Simulation summary

[transition-state theory on r²SCAN+rVV10] TiN(100) (clean surface), tricarbonyl(trimethylenemethane)ruthenium adsorbed on a full inhibitor layer of CF3C2H4SH (bound by CF3C2H4SH → C3H4SF3* + ½ H2; 5.6 per nm²), less one molecule per cell,, 1.78 nm² surface unit cell, gas-phase pressure of 10 Pa (remark: not checked against measurements; its electronic state is in doubt; with estimated vibrations): log10 of the equilibrium fractional coverage by the intact molecule, ignoring reactions (250 °C) = -8.3
[transition-state theory on HSE06-D3(BJ)//r²SCAN+rVV10] a-HfO2 slab with 6.7 surface OH per nm², HfCl4 adsorbed on a full inhibitor layer of acetylacetone (enol) (bound by Hacac + OH* → C5H7O2* + H2O; 3.3 per nm²), 1.19 nm² surface unit cell, gas-phase pressure of 10 Pa (remark: not checked against measurements; one patch of a glass that a learned potential made; the adsorbed precursor has a lower state, perhaps behind a barrier; with estimated vibrations): log10 of the equilibrium fractional coverage by the intact molecule, ignoring reactions (250 °C) = -7.0